α-cristobalite SiO2(101) with 4.9 single silanols per nm², reaction O-AlMeCl* + H → O-AlCl* + CH4 (ligand's removal by a hydrogen atom; following O-H* + AlMe2Cl → O-AlMeCl* + CH4; the grafted Al is bonded to one O and one OH of the surface), 1.63 nm² cell by r2SCAN+rVV10 (remark: not checked against measurements) -> E_ads before reaction (negative = bound) -0.07 eV, ΔE_rxn (separated reactants → separated products) -0.91 eV, E(adsorbed products before desorption) − E(separated reactants) -1.07 eV, energy required to desorb the gaseous product 0.16 eV
H-Ge(111) surface with each top Ge atom singly terminated, etch step (*Ge)SiH2(OH) + HCl(g) → *GeH + SiH2Cl(OH)(g) (HCl breaking the last Si-Ge back bond), 1.25 nm² cell by rev-vdW-DF2//r2SCAN+rVV10 (remark: not checked against measurements) -> E_ads of the reactant (negative if bound) -0.30 eV, ΔE (separated reactants → separated products) -0.56 eV, ΔE_rxn from isolated reactants to adsorbed products (before desorption) -0.78 eV, E_des of the gaseous product 0.22 eV